Calculated properties

HSE06 + spin-orbit coupling run on CdTe/Zn0.375Cd0.5625Mg0.0625Te heterojunction (substrate: CdTe(110)) finished: electron barrier from CdTe into Zn0.375Cd0.5625Mg0.0625Te = 0.0445 eV, hole barrier from CdTe into Zn0.375Cd0.5625Mg0.0625Te = -0.0299 eV, calculated band gap Eg of CdTe = 1.27 eV, calculated band gap Eg of Zn0.375Cd0.5625Mg0.0625Te = 1.28 eV
r2SCAN+rVV10 run on F-43m AlP(110) on P-1 HfZrO4(001) [baddeleyite (001)] finished: ideal work of separation = 1.33 J/m2, shortest interfacial contact distance = 1.77 Å, interfacial dipole shift = -0.116 eV
r2SCAN run on W3Nb6Ta(10-1) surface (P21/m) finished: workfunction = 3.78 eV
r2SCAN+rVV10 run on Al-terminated LiAlO2 (101)/Re (0001) interface finished: interfacial distance = 1.77 Å
r2SCAN+rVV10 with HSE06 band edges run on cubic KZnF3 (110) on tetragonal MnF2 (100) finished: hole barrier from KZnF3 into MnF2 = -2.04 eV, electron barrier from MnF2 into KZnF3 = -0.477 eV
r2SCAN+rVV10 run on tetragonal GeO2 (101) on top of hexagonal BN (0001) finished: ideal work of separation = 0.361 J/m2, shortest interfacial contact distance = 2.91 Å, interfacial dipole shift = 0.181 eV
r2SCAN+rVV10 run on BaCdPF (P4/nmm) finished: magnetic moment per atom = 0.00 μ_B/atom
r2SCAN+rVV10 with HSE06 band edges run on rhombohedral Al4C3 (0001) on orthorhombic P (010) finished: hole barrier from Al4C3 into P = -0.391 eV, electron barrier from P into Al4C3 = 1.36 eV